Simulation summary

- VSi2 (I4/mmm), H_i⁰, 27-atom cell: HSEsol near-Fermi-level density of states (DOS, window half-width ≈ 0.4 eV) 0.304 states/eV per atom
- Sc2GeO2 (I4/mmm): WC near-Fermi-level density of states (DOS, window half-width ≈ 0.4 eV) 0.268 states/eV per atom
- Al4HgZnPt10 (Immm): PBEsol near-Fermi-level density of states (DOS, window half-width ≈ 0.4 eV) 0.212 states/eV per atom, enthalpy of mixing ΔH_mix from the Cmmm end members Pt5ZnAl2 and Pt5HgAl2 7.405 meV per atom
- Pt9FeZr2 (P4/mmm), Fe_Pt⁰ (site 1 of 4), 24-atom cell: PBEsol (remark: not the ground state) near-Fermi-level density of states (DOS, window half-width ≈ 0.4 eV) 0.517 states/eV per atom, spin polarization around the Fermi energy -32.53 %, total magnetization of the cell 12.55 μ_B, maximum atom-resolved spin moment 3.352 μ_B
- C49 TiSi2 (Cmcm), Mo_Ti, 25% Mo: PBEsol near-Fermi-level density of states (DOS, window half-width ≈ 0.4 eV) 0.413 states/eV per atom
- 2H-NbS2, Br_S, 2.78% Br: rVV10 (remark: doubtful: the cells may differ in a second way, such as a distortion that only some of them made, so their differences needn't come from the stated change) near-Fermi-level density of states (DOS, window half-width ≈ 0.4 eV) 0.688 states/eV per atom
- Pt2Ti2S3Se5 (Pm): r2SCAN+SOC (remark: doubtful: the average over energy may be far from the value at the Fermi level itself, and can even change the other way) near-Fermi-level density of states (DOS, window half-width ≈ 0.4 eV) 0.217 states/eV per atom
- HfTiCo2Cu2Al2 (P-4m2), neutral Al vacancy (14-fold site), 32-atom cell: PBEsol near-Fermi-level density of states (DOS, window half-width ≈ 0.4 eV) 0.698 states/eV per atom
- AgPdSc (I4mm): BEEF-vdW near-Fermi-level density of states (DOS, window half-width ≈ 0.4 eV) 0.550 states/eV per atom
- Sn2V5Ti (P-4m2): r2SCAN near-Fermi-level density of states (DOS, window half-width ≈ 0.4 eV) 1.302 states/eV per atom
- Sr2Mg3Ag2 (C2/m): HSE06 near-Fermi-level density of states (DOS, window half-width ≈ 0.4 eV) 0.448 states/eV per atom
- Nb3ZrCN3 (P3m1), C_N⁰ (site 1 of 3), 32-atom cell: r2SCAN near-Fermi-level density of states (DOS, window half-width ≈ 0.4 eV) 0.376 states/eV per atom
- Zr2MoSi2 (P4/mbm): LDA near-Fermi-level density of states (DOS, window half-width ≈ 0.4 eV) 0.422 states/eV per atom
- Pd5Mn2Sb (Pbam), V_Pd⁰ (site 2 of 3), 32-atom cell: r2SCAN near-Fermi-level density of states (DOS, window half-width ≈ 0.4 eV) 0.360 states/eV per atom, total magnetization of the cell 0.076 μ_B, maximum atom-resolved spin moment 4.275 μ_B
- AlNiLa (P21/c), Si_Al, 1 in 8: MS-B86bl near-Fermi-level density of states (DOS, window half-width ≈ 0.4 eV) 0.591 states/eV per atom
- Mn5PtC2 (Immm): AM05 near-Fermi-level density of states (DOS, window half-width ≈ 0.4 eV) 1.112 states/eV per atom, spin polarization around the Fermi energy 9.73 %, maximum atom-resolved spin moment 2.162 μ_B
- MnFeRh4Al2 (P4/mmm): LDA near-Fermi-level density of states (DOS, window half-width ≈ 0.4 eV) 0.592 states/eV per atom, spin polarization around the Fermi energy -22.71 %, maximum atom-resolved spin moment 3.653 μ_B
- CuCo (R3m), Ni_Co (site 1 of 4), 25% Ni: r2SCAN near-Fermi-level density of states (DOS, window half-width ≈ 0.4 eV) 0.631 states/eV per atom, spin polarization around the Fermi energy -55.58 %, total magnetization of the cell 6.15 μ_B, maximum atom-resolved spin moment 1.976 μ_B
- ReW3S4Se4 (Pmm2), P_Se (site 2 of 2), 1 in 8: LDA near-Fermi-level density of states (DOS, window half-width ≈ 0.4 eV) 0.316 states/eV per atom, total magnetization of the cell 0.002 μ_B, maximum atom-resolved spin moment 0.001 μ_B
- Pt4HfSe10 (P-3m1): r2SCAN+D3(BJ)-ATM near-Fermi-level density of states (DOS, window half-width ≈ 0.4 eV) 0.161 states/eV per atom
- Ni3CoCa2P4 (P-4m2): HSE06 near-Fermi-level density of states (DOS, window half-width ≈ 0.4 eV) 0.266 states/eV per atom, spin polarization around the Fermi energy -0.08 %, maximum atom-resolved spin moment 1.794 μ_B
- PdAu7 (Fm-3m): HSE06 near-Fermi-level density of states (DOS, window half-width ≈ 0.4 eV) 0.240 states/eV per atom
- Sn2GeTe4 (C2/m): PBEsol near-Fermi-level density of states (DOS, window half-width ≈ 0.4 eV) 0.397 states/eV per atom, arithmetic mean of the Voigt and Reuss shear moduli 14.29 GPa, Hill Young's modulus EH 37.89 GPa, Poisson's ratio (Hill) 0.326, longitudinal wave velocity of the polycrystalline aggregate 2.926 km s⁻¹, transverse sound velocity vt of the polycrystalline aggregate 1.488 km s⁻¹
- Sc2Ge2Te5 (R3m): r2SCAN near-Fermi-level density of states (DOS, window half-width ≈ 0.4 eV) 0.182 states/eV per atom
- TaIr4Al5 (P4/mmm): HSE06 near-Fermi-level density of states (DOS, window half-width ≈ 0.4 eV) 0.175 states/eV per atom
- W2Sb3 (C2/m): PBEsol near-Fermi-level density of states (DOS, window half-width ≈ 0.4 eV) 0.491 states/eV per atom
- ordered PtSe1.5Te0.5 (P3m1), V_Pt⁰ (site 2 of 4), 36-atom cell: r2SCAN+D3(BJ) near-Fermi-level density of states (DOS, window half-width ≈ 0.4 eV) 0.306 states/eV per atom
- Sn2Rh3Ca (P6mm), V_Rh⁰, 36-atom cell: PBEsol near-Fermi-level density of states (DOS, window half-width ≈ 0.4 eV) 0.516 states/eV per atom
- Al2NiO4 (I41/amd): PBEsol+U near-Fermi-level density of states (DOS, window half-width ≈ 0.4 eV) 0.427 states/eV per atom, spin polarization around the Fermi energy -100 %, maximum atom-resolved spin moment 1.685 μ_B
- TaSe3 (P21/m), Sr_Ta (site 1 of 2), 1 in 12: r2SCAN+rVV10 near-Fermi-level density of states (DOS, window half-width ≈ 0.4 eV) 0.150 states/eV per atom
- MoNi2Si3 (R3m): LDA near-Fermi-level density of states (DOS, window half-width ≈ 0.4 eV) 0.475 states/eV per atom
- SnZnNb4C2 (P-6m2): r2SCAN+D3(BJ)-ATM+SOC near-Fermi-level density of states (DOS, window half-width ≈ 0.4 eV) 0.479 states/eV per atom